## CuZnS2O8 [C2/m]
DFT (PBEsol) results
mean atomic volume: 11 A^3/atom

## monoclinic Zr4PdSi4 [#12]
DFT (PBEsol) results
DOS within ~0.2 eV of EF: 0.538 states/eV per atom

## monoclinic Ta2Se3 [#11], under biaxial strain of +3% in the (001) plane, other dimensions fixed
LAK results
DOS within ~0.2 eV of EF: 0.387 states/eV per atom

## trigonal Nb10Pb7 [#162], under biaxial strain of -2.4% in the (0001) plane, other dimensions fixed
r2SCAN meta-GGA results
DOS within ~0.4 eV of EF: 0.595 states/eV per atom
energy difference ΔE with respect to the unstrained lattice: 23.52 meV/atom
direction-averaged in-plane stress σip (positive for tension): -7.911 GPa

## tetragonal CaIn2Sb [#123], keeping the CaIn2Bi lattice
r2SCAN meta-GGA results
remark: doubtful
average band velocity magnitude at EF: 7.645 10⁵ m/s

## triclinic C14H14N4O4 [#2], (001) in-plane biaxial strain of +3%
r2SCAN+D3(BJ) results
computed VBM–CBM gap: 1.9 eV

## orthorhombic SnCd3SeTe3 [#38], +4.5% [100]/[010] shear strain
r2SCAN meta-GGA results
energy difference ΔE with respect to the unstrained lattice: 2.211 meV/atom
shear stress: 0.476 GPa

## rhombohedral Zr2Si5C4Ge3 [#160], at 1 GPa
r2SCAN meta-GGA results
computed VBM–CBM gap: 0.0 eV

## Ti2ZrSeTe5 [P3m1], on the lattice of Hf2ZrSeTe5
r2SCAN+D3(BJ) results
⟨dNN⟩: 2.793 Å
mean bond length between the Ti site and its 6 nearest neighbours: 2.762 Å

## tetragonal MgLi2SiS4 [#121]
DFT-LDA results
mh* (harmonic average over directions): 1.418 m0
Hill-averaged shear modulus GH: 18.27 GPa
VRH-averaged elastic modulus E: 48.73 GPa
C11: 71.89 GPa
C12: 48.44 GPa

## TaCoNi2 [Pmmn]
DFT (PBEsol) results
DOS within ~0.2 eV of EF: 0.557 states/eV per atom
total energy with respect to the Amm2 structure: 27.44 meV/atom

## trigonal Sn2As2Se5 [#164], P-3m1 chemical order, 14% hetero-pairs
r2SCAN+rVV10 results
E_f: -0.2 eV/atom